Simulation summary

Compound, Space group, System, Functional, Remark, Work function Φ [eV]
tetragonal Ir8Cu, I4/mmm, "(110) surface plane, 5.7-Å-thick slab", DFT-HSE06, -, 5.5
Rh4Pd, -, "(001)-oriented film, slab thickness ca. 14 Å, Miller indices {110} in the underlying cubic lattice, Co substitution at the outermost Rh positions", DFT-r2SCAN, doubtful, 4.4
orthorhombic ScPtGaAl, Cmc21, "(110) surface plane, 11.5-Å-thick slab", r²SCAN-L, -, 3.3
CoNiCu, P4/nmm, "(100) surface, 3.7 Å film", r²SCAN+SOC, -, 4.3
monoclinic Nb2CoSi2, C2/m, "(010) surface plane, 3.7-Å-thick slab", r²SCAN+rVV10, -, 4.6
tetragonal TaIrZn2, I-4m2, "(100) surface plane, 4.2-Å-thick slab", r²SCAN+D3(BJ)+SOC, -, 4.2
tetragonal Ti2Ga5, P4/mbm, "(100) surface plane, 4.5-Å-thick slab", DFT-HSE06, -, 3.9
trigonal Hf3TiP4, P3m1, "(11-20) surface plane, 5.4-Å-thick slab", DFT-HSE06, -, 4.1
tetragonal InAl8, I4/mmm, "(001) surface plane, 8.0-Å-thick slab", DFT-r2SCAN, -, 4.3
Au2Al, Pnma, "(001) surface, 4.4 Å film", r²SCAN+SOC, -, 4.8
orthorhombic TiCo6Al5, Cmmm, "(010) surface plane, 18.1-Å-thick slab", DFT-HSE06, -, 4.9
orthorhombic Ag2ZnF5, Cmcm, "(001) surface plane, 5.3-Å-thick slab", r²SCAN+D3(BJ), -, 6.6